Ca₃Ga₂P₄ [C2/c, #15], hydrogen interstitial defect (Hᵢ) | the study of a defect (r2SCAN+rVV10, against HSE06's band edges) | ΔHf of the defect at EF = E_VBM + Eg/2 in its most favorable growth limit: 0.97 eV